Compound & Space group & Functional & Formation energy [eV/atom] & observed \\
\hline
MgCoBO4 & Imma & r2SCAN+U & -2.09 & - \\
AuIn$_2$Mg$_2$ & Cmmm & GGA-PBE & -0.28 & - \\
Li$_2$O$_6$RuSb & R-3 & r²SCAN & -1.64 & - \\
AlB$_4$U & Cmmm & r²SCAN & -0.45 & - \\
pyrite-type FeO$_2$ & Pa-3 & r²SCAN & -1.21 & - \\
CaAl2O4 & P21/m & r²SCAN & -3.31 & CaAl2O4 (amorphous): formation enthalpy = -545 kcal/mol (298 K, glass) \\
Au$_3$KMg$_2$ & P6/mmm & r²SCAN & -0.40 & - \\
F$_6$MoV & R-3 & r²SCAN & -2.95 & - \\
As$_4$Rh$_6$Sr & P-6m2 & GGA-PBE & -0.61 & - \\
H$_4$PtRb$_2$ & P4$_2$/mnm & r²SCAN & -0.48 & - \\
HfOs$_2$Sn & Fm-3m & r²SCAN & -0.34 & - \\
C$_6$H$_2$O$_2$NBr$_3$ & C2/c & r2SCAN+D4 & 0.06 & - \\
CdCl$_4$CsTl & P2$_1$/m & r2SCAN+rVV10 & -1.60 & - \\
Be$_4$CoRe & F-43m & r²SCAN & -0.19 & - \\
Ag$_4$Mn$_3$O$_8$ & P4$_3$32 & r2SCAN+U & -1.17 & - \\
AuErO & R-3m & GGA-PBE & -2.22 & - \\
IrV & Pmma & GGA-PBE & -0.47 & - \\
Cu$_2$F$_{10}$Mn$_3$ & P-1 & r2SCAN+U & -2.47 & - \\
Rb$_{2}$LiAlF$_{6}$ & R-3m, No. 166 & r2SCAN0 & -3.55 & - \\
Li$_2$Mn$_3$NiO$_8$ & R-3m & r2SCAN+U & -1.95 & - \\
FeO$_4$ScSr & C2/m & r2SCAN+U+rVV10 & -2.91 & - \\
CrFe$_2$Li$_3$O$_6$ & C2/m & r2SCAN+U & -2.09 & - \\
Ag2CrO2 & P-3m1 & r²SCAN & -1.33 & - \\
F$_5$IMnRa$_2$ & Immm & HSE & -3.24 & - \\
CsInS$_4$Sn & P2$_1$/m & GGA-PBE & -0.74 & - \\
Ni$_3$O$_4$ & Pbam & r2SCAN+U & -0.99 & - \\
K$_2$O$_5$Ti$_2$ & C2/m & HSE & -2.79 & - \\
Co$_2$Ga$_2$Ni & I4/mmm & r²SCAN & -0.19 & - \\
Sm4Fe3PdO12 & P-1 & r²SCAN & -2.62 & - \\
BeMgO$_2$ & Pna2$_1$ & r²SCAN & -2.87 & - \\
FePtO4 & P21/m & r²SCAN & -0.95 & - \\
FeI$_2$ & Ibam & r2SCAN+rVV10 & -0.35 & FeI2 (P-3m1): formation enthalpy = -24.2 kcal/mol, or -0.35 eV/atom (298 K) \\